crystal; space group; case; functional; result
PbHgSeTe; #160; -; DFT-PBE; lowest optical phonon frequency at Γ (imaginary shown as negative) 17.54 cm-1
Pb2SnTe4; Ama2; -; MACE-MPA-0 (machine-learned potential); lowest optical phonon frequency at Γ (imaginary shown as negative) 14.92 cm-1
ordered Ga₀.₅Al₀.₅Bi; #115; uniaxial strain ε = +1% along [001]; DFT (LDA); lowest optical phonon frequency at Γ (imaginary shown as negative) 36.67 cm-1
titanium iron germanide (TiFe₃Ge₈); #21; -; SevenNet-0 (machine-learned potential); lowest optical phonon frequency at Γ (imaginary shown as negative) -82.94 cm-1
CrSi2; P6422; +2.4% uniaxial strain along [0001], other dimensions held; DFT-PBE; lowest optical phonon frequency at Γ (imaginary shown as negative) 200.2 cm-1
zirconium tungsten oxide (ZrWO₅); #107; -; CHGNet 0.3.0 (machine-learned potential); lowest optical phonon frequency at Γ (imaginary shown as negative) -176.5 cm-1
WO2; -; sheet; PET-OMAD-S (machine-learned potential); lowest optical phonon frequency at Γ (imaginary shown as negative) 447.8 cm-1
Na3SbS4; I-43m; +2% uniaxial strain along [111], other dimensions held; DFT-PBEsol; "lowest optical phonon frequency at Γ (imaginary shown as negative) 52.83 cm-1; mean electronic dielectric constant ε_∞ 4.983; orientationally averaged refractive index in the long-wavelength limit 2.232"